| Formula | Case | Theory | Remark | Electron affinity [eV] |
|---|---|---|---|---|
| SrSn3O4 | freestanding sheet | HSE06@PBE | doubtful | 1.18 |
| Ga4Te2SeS | freestanding sheet, -2.4% equibiaxial in-plane strain | SCAN | doubtful | 3.54 |
| CdBrI | freestanding sheet | PBE0@PBE | doubtful: the k-points may have missed a band edge, or a crossing of bands | 3.12 |
| GaSbSeTe2 | freestanding sheet | HSE03 | doubtful | 4.38 |
| Sb2SeTe2 | freestanding sheet | HSE06@PBE | doubtful | 3.83 |
| ordered Sn0.5Ge0.5Se | freestanding sheet, +4.8% equibiaxial in-plane strain | HSE06 | doubtful | 3.69 |
| GaS | sheet, +6% uniaxial strain in its plane, at right angles to a shortest lattice vector | r2SCAN | - | 3.93 |
| GeSSe | sheet, on the lattice of SnSSe | RPBE | doubtful | 6.13 |
| In3GaSe3S | freestanding sheet, -2.4% equibiaxial in-plane strain | vdW-DF2 | doubtful | 4.24 |
| lead diiodide | freestanding sheet, +2% equibiaxial in-plane strain | PBE | - | 4.11 |
| Sb4S3SeTe2 | freestanding sheet, uniaxial ΔL/L0 = +1.2% along the in-plane direction orthogonal to a shortest lattice vector | PBEsol | doubtful | 4.63 |
| ordered Ge0.5Sn0.5I2 | freestanding sheet, +0.75% equibiaxial in-plane strain | PBE+D3(BJ) | - | 4.04 |
| ZnH2O2 | freestanding sheet | MS2 | - | 1.35 |
| ZrSnS4 | freestanding sheet | PBE | - | 6.22 |
| hafnium(IV) selenide | freestanding sheet | r2SCAN | - | 4.91 |
| HfSnS4 | freestanding sheet | AM05 | - | 6.18 |